{"formula": "amorphous InGaZnO4 surface carrying 6.9 × 10¹⁴ OH/cm²", "case": "band of the wag of SiH2 bonded to two O (one mode per cell) at the reacting site after the step O-SiH2(NEt2)* + H2O → O-SiH2(OH)* + HNEt2 (earlier: SiH2(NEt2)2 binds at O-H and loses NEt2 as HNEt2), slab model with a cell area of 1.2 nm²", "xc": "rev-vdW-DF2", "remark": "not checked against measurements; one small patch, and a learned potential made the glass; the product may have lower forms", "integrated IR absorption intensity per cell, polarised along the surface normal [km/mol]": 0.5}
{"formula": "bare Ir(111)", "case": "band of the Hf-Cl stretch of Cl bonded to Hf (2 modes per cell) at the reacting site after the step HfCl4 → HfCl3* + Cl*, 1.0 nm² cell", "xc": "rev-vdW-DF2", "remark": "not checked against measurements; the product may have lower forms", "integrated IR absorption intensity per cell, polarised along the surface normal [km/mol]": 21}
{"formula": "amorphous SiO2 surface carrying 4.1 × 10¹⁴ OH/cm²", "case": "band of the Si-O stretch of OH bonded to Si (mixed with the bend of OH bonded to Si; motion of the slab's own bonds; the higher in wavenumber of 2 such; 2 modes per cell) at the reacting site after the step O-H* + Si(nPr)(OMe)3 → O-Si(OMe)3* + C3H8, slab model with a cell area of 1.5 nm²", "xc": "DFT-PBEsol", "remark": "not checked against measurements; one small patch, and a learned potential made the glass; the product may have lower forms", "integrated IR absorption intensity per cell, polarised along the surface normal [km/mol]": 90}
{"formula": "β-Si3N4(0001) with 6.0 NH2 and 6.0 NH per nm²", "case": "band of the N-H stretch of hydrogen-bonded NH bonded to two Si (one mode per cell) at the reacting site after the step N-H* + Si(nPr)(OMe)3 → N-Si(nPr)(OMe)2* + MeOH, 1.5 nm² cell", "xc": "r2SCAN+rVV10", "remark": "not checked against measurements; the product may have lower forms", "integrated IR absorption intensity per cell, polarised along the surface normal [km/mol]": 50}